Relaxed structures from a DFT study of the aqueous equilibrium [Si(C3H2O4)(OH)4]²⁻ + C3H4O4 ⇌ [Si(C3H2O4)2(OH)2]²⁻ + 2 H2O; ligand, in any protonation state: malonate

They can include metastable forms and fragments. Learned potentials proposed many of the starting structures.

A dissolved species (6 C, 6 H, 10 O and 1 Si atoms, charge -2, singlet), relaxed in B3LYP-D4 in a continuum of water:
23
pbc="F F F"
Si 0.914 0.318 -0.071
O -0.91 0.151 -0.285
C -1.863 0.959 0.056
O -3.045 0.717 -0.205
C -1.481 2.238 0.774
C -0.323 2.112 1.744
O 0.644 1.306 1.438
O -0.308 2.779 2.783
H -1.163 2.952 -0.006
H -2.354 2.663 1.281
O 1.044 -0.77 -1.528
C 0.638 -1.984 -1.726
O 0.794 -2.55 -2.812
C -0.062 -2.701 -0.589
C 0.396 -2.337 0.81
O 0.8 -1.127 1.03
O 0.361 -3.181 1.71
H -1.129 -2.426 -0.652
H 0.006 -3.785 -0.733
O 0.97 1.718 -1.073
O 2.608 0.298 0.213
H 0.417 1.662 -1.862
H 3.049 0.989 -0.297

A dissolved species (6 C, 8 H, 11 O and 1 Si atoms, charge -2, singlet), relaxed in B3LYP-D4 in a continuum of water:
26
pbc="F F F"
Si 0.422 0.158 0.248
O 1.379 2.268 2.515
C 1.214 1.076 2.814
O 1.154 0.12 1.934
C 1.019 0.629 4.239
C -0.452 0.253 4.544
O -0.722 0.013 5.746
O -1.282 0.208 3.59
H 1.628 -0.269 4.428
H 1.333 1.414 4.939
O -0.439 -2.042 -4.941
C -1.204 -0.965 -4.918
O -1.884 -0.658 -5.885
C -1.21 -0.123 -3.654
C -0.338 -0.562 -2.492
O -0.397 0.191 -1.465
O 0.371 -1.592 -2.576
H -2.252 -0.053 -3.3
H -0.926 0.905 -3.931
O -1.105 0.025 0.873
O 1.318 -1.19 -0.096
O 1.01 1.666 -0.121
H 0.035 -2.109 -4.052
H -1.141 0.064 1.863
H 1.151 -1.56 -0.988
H 1.319 2.132 0.685

A dissolved species (6 C, 6 H, 10 O and 1 Si atoms, charge -2, singlet), relaxed in B3LYP-D4 in a continuum of water:
23
pbc="F F F"
Si 0.272 -0.567 -0.683
O 0.485 0.431 0.824
C 1.006 1.607 0.977
O 1.102 2.132 2.089
C 1.526 2.324 -0.254
C 0.746 2.097 -1.534
O 0.196 0.937 -1.715
O 0.662 2.993 -2.377
H 1.612 3.398 -0.054
H 2.544 1.936 -0.436
O 0.161 -2.03 0.369
C -0.658 -2.347 1.324
O -0.539 -3.402 1.953
C -1.765 -1.372 1.669
C -2.338 -0.596 0.498
O -1.539 -0.268 -0.464
O -3.533 -0.282 0.49
H -1.33 -0.628 2.359
H -2.567 -1.891 2.205
O 1.99 -0.697 -0.771
O -0.046 -1.547 -2.064
H 2.255 -1.201 -1.551
H -0.242 -1.027 -2.854

A dissolved species (6 C, 6 H, 10 O and 1 Si atoms, charge -2, singlet), relaxed in B3LYP-D4 in a continuum of water:
23
pbc="F F F"
Si -0.583 -0.054 -0.431
O -1.235 0.142 1.15
C -2.398 0.641 1.538
O -2.71 0.643 2.717
C -3.278 1.224 0.459
C -3.331 0.38 -0.803
O -2.237 -0.242 -1.134
O -4.359 0.301 -1.47
H -4.287 1.405 0.845
H -2.84 2.199 0.176
O 2.338 -2.358 -0.603
C 3.343 -1.913 0.025
O 4.364 -2.581 0.316
C 3.344 -0.435 0.487
C 2.197 0.353 -0.086
O 2.352 1.194 -0.983
O 1.033 0.05 0.416
H 3.267 -0.442 1.586
H 4.303 0.022 0.21
O -0.347 1.304 -1.344
O -0.232 -1.573 -0.955
H 0.591 1.595 -1.332
H 0.705 -1.855 -0.785

A dissolved species with 12 outer waters (6 C, 30 H, 22 O and 1 Si atoms, charge -2, singlet), relaxed in B3LYP-D4 in a continuum of water:
59
pbc="F F F"
Si -0.016 0.096 -0.296
O -1.838 -0.035 -0.166
C -2.701 0.868 0.162
O -3.915 0.686 0.004
C -2.204 2.187 0.717
C -0.879 2.143 1.441
O 0.008 1.293 1.059
O -0.642 2.93 2.372
H -2.063 2.855 -0.151
H -2.973 2.639 1.353
O -0.121 -1.206 -1.556
C -0.566 -2.411 -1.503
O -0.655 -3.103 -2.531
C -1.002 -2.975 -0.171
C -0.305 -2.396 1.04
O 0.061 -1.159 1.01
O -0.115 -3.096 2.043
H -2.075 -2.736 -0.066
H -0.911 -4.067 -0.175
O -0.115 1.306 -1.492
O 1.717 0.047 -0.278
H -0.741 1.116 -2.229
H 2.107 0.686 -0.889
O 1.352 -1.585 3.851
H 0.829 -2.163 3.243
H 1.934 -2.189 4.335
O 2.918 3.735 0.522
H 3.339 4.594 0.671
H 2.665 3.411 1.424
O -4.039 -0.646 -2.441
H -4.886 -0.432 -2.86
H -4.096 -0.257 -1.539
O 2.139 2.704 2.938
H 2.374 1.764 2.749
H 1.165 2.75 2.817
O -0.486 -1.451 -4.757
H -0.521 -2.094 -4.009
H -0.978 -1.875 -5.476
O -2.537 4.727 3.301
H -2.056 5.295 3.921
H -1.86 4.094 2.966
O 4.675 -1.903 1.704
H 4.114 -1.12 1.929
H 5.52 -1.53 1.409
O 2.904 -2.451 -0.469
H 2.45 -1.578 -0.453
H 3.573 -2.368 0.242
O 2.843 0.094 2.23
H 2.276 -0.489 2.792
H 2.419 0.086 1.336
O -1.848 0.693 -3.577
H -1.372 -0.035 -4.04
H -2.639 0.252 -3.19
O -1.63 -5.7 -2.492
H -1.283 -4.779 -2.505
H -1.691 -5.952 -3.425
O 0.617 3.907 -1.09
H 0.343 2.969 -1.234
H 1.414 3.85 -0.519

A dissolved species with 12 outer waters (6 C, 30 H, 22 O and 1 Si atoms, charge -2, singlet), relaxed in B3LYP-D4 in a continuum of water:
59
pbc="F F F"
Si -0.405 1.33 -0.51
O -1.188 2.097 0.803
C -2.417 2.572 0.931
O -2.818 2.959 2.016
C -3.262 2.652 -0.316
C -3.113 1.461 -1.24
O -1.958 0.87 -1.256
O -4.042 1.081 -1.951
H -4.314 2.813 -0.056
H -2.914 3.537 -0.882
O 2.455 -0.862 0.429
C 3.36 -0.198 1.008
O 4.249 -0.698 1.749
C 3.427 1.325 0.809
C 2.345 1.848 -0.095
O 2.581 2.331 -1.206
O 1.132 1.725 0.387
H 3.331 1.791 1.802
H 4.416 1.583 0.409
O -0.014 2.216 -1.849
O -0.066 -0.285 -0.373
H 0.93 2.501 -1.854
H 0.846 -0.498 -0.041
O -0.79 1.356 -4.37
H 0.005 0.972 -4.771
H -0.501 1.66 -3.478
O -0.06 -1.842 3.144
H 0.605 -2.39 2.661
H -0.829 -1.808 2.528
O -2.652 -3.582 -0.571
H -2.129 -3.087 -1.255
H -3.569 -3.543 -0.881
O -2.752 -0.524 -3.91
H -3.302 -0.054 -3.246
H -2.047 0.135 -4.133
O 6.134 0.839 2.994
H 6.517 0.253 3.664
H 5.446 0.288 2.544
O 0.875 0.746 3.159
H 0.955 1.044 2.234
H 0.552 -0.188 3.11
O 4.295 -3.192 2.834
H 4.314 -2.3 2.4
H 4.971 -3.71 2.371
O -2.032 -1.538 1.231
H -2.331 -2.312 0.703
H -1.38 -1.102 0.645
O -1.102 -2.114 -2.277
H -0.723 -1.466 -1.645
H -1.694 -1.582 -2.856
O 1.769 -3.241 1.603
H 2.59 -3.441 2.103
H 2.022 -2.428 1.102
O -4.214 -1.257 -6.122
H -4.583 -0.444 -6.496
H -3.698 -0.959 -5.333
O -1.121 2.334 4.25
H -0.416 1.761 3.865
H -1.688 2.564 3.487

A dissolved species with 12 outer waters (6 C, 32 H, 23 O and 1 Si atoms, charge -2, singlet), relaxed in B3LYP-D4 in a continuum of water:
62
pbc="F F F"
Si 1.66 0.8 0.778
O 0.941 2.915 3.153
C 1.356 1.78 3.425
O 1.97 1.017 2.568
C 1.124 1.156 4.779
C -0.086 0.205 4.749
O -0.643 -0.044 5.852
O -0.453 -0.281 3.643
H 2.001 0.556 5.071
H 0.957 1.929 5.539
O 2.838 -1.164 -4.446
C 1.613 -0.688 -4.495
O 0.953 -0.745 -5.529
C 1.027 -0.073 -3.249
C 1.876 -0.017 -2.001
O 1.29 0.54 -1.013
O 3.035 -0.484 -1.973
H 0.106 -0.624 -3.005
H 0.693 0.947 -3.493
O 0.452 -0.289 1.105
O 3.235 0.299 0.633
O 1.255 2.395 0.525
H 3.196 -1.02 -3.516
H 0.174 -0.325 2.055
H 3.472 -0.049 -0.252
H 1.136 2.889 1.368
O -2.121 0.817 -2.272
H -1.562 1.579 -1.987
H -1.788 0.049 -1.74
O -3.14 -0.58 3.211
H -2.163 -0.476 3.301
H -3.392 -0.909 4.099
O -0.595 2.987 -1.448
H -1.157 3.68 -1.072
H 0.056 2.773 -0.737
O -3.055 -1.353 5.933
H -3.586 -0.857 6.573
H -2.177 -0.892 5.919
O -1.867 0.197 -5.025
H -1.887 0.408 -4.064
H -0.956 -0.1 -5.206
O -3.797 -1.33 0.639
H -3.616 -1.08 1.575
H -4.111 -0.508 0.199
O -1.362 -1.296 -0.701
H -2.196 -1.382 -0.179
H -0.7 -0.937 -0.064
O 0.273 0.94 8.23
H -0.053 0.587 7.365
H -0.207 0.431 8.899
O 5.071 -0.038 2.662
H 4.418 0.084 1.934
H 5.894 -0.283 2.213
O 0.357 -3.948 -8.552
H -0.12 -4.205 -7.749
H 0.963 -3.227 -8.259
O 2.058 -1.891 -7.803
H 1.707 -1.478 -6.979
H 2.935 -2.223 -7.557
O -4.447 0.982 -0.813
H -5.204 0.875 -1.409
H -3.652 0.977 -1.404
